InCo5S8 (C2/m)
functional: DFT-PBEsol
energy of formation: -0.5 eV/atom

S₃Se₂Sn₃Te (P3m1)
functional: HSE06+D3(BJ)
remark: doubtful: it includes the strain energy of another functional's geometry
energy of formation: -0.4 eV/atom

potassium mercury chloride KHg₂Cl₅ (Immm)
functional: r²SCAN+D4
remark: doubtful: it includes the strain energy of another functional's geometry
energy of formation: -1.1 eV/atom

PbZnSSe (P63mc)
functional: DFT-PBEsol
energy of formation: -0.5 eV/atom

Mo₆NiGa intermetallic (Pm3̄)
functional: DFT (LDA)
energy of formation: -0.1 eV/atom

Sc4AgNi2Zn (R-3m)
functional: DFT (r2SCAN)
energy of formation: -0.4 eV/atom

CGe₃PbSi₃ (P3m1)
functional: DFT-PBEsol
energy of formation: 0.3 eV/atom

Ti₃NbFe₂ intermetallic (P4/mmm)
functional: RPA@r²SCAN
energy of formation: -0.2 eV/atom

Ti2WS4Se2 (Cm)
functional: rev-vdW-DF2
energy of formation: -1.1 eV/atom

Mo3Co3Ru2 (Pmm2)
functional: hybrid DFT (HSE06)
remark: doubtful
energy of formation: 0.1 eV/atom

magnesium tantalum oxide MgTaO₂ (C2/m)
functional: OFR2
energy of formation: -2.1 eV/atom

PtRu₈ intermetallic (I4/mmm)
functional: MACE-MPA-0 (machine-learned potential)
energy of formation: 0.1 eV/atom

copper mercury aluminum selenide CuHg₂AlSe₄ (Cm)
functional: PET-OMAD-S (machine-learned potential)
energy of formation: -0.4 eV/atom

BaAgNiAl₅ intermetallic (Imm2)
functional: PET-OMat-S (machine-learned potential)
energy of formation: -0.3 eV/atom

Mg₅S₂Te₄Zn (P3m1)
functional: DFT (LDA)
remark: doubtful: it includes the strain energy of another functional's geometry
energy of formation: -0.9 eV/atom

barium calcium antimonide BaCaSb (P4/nmm)
functional: DFT-PBEsol
energy of formation: -0.9 eV/atom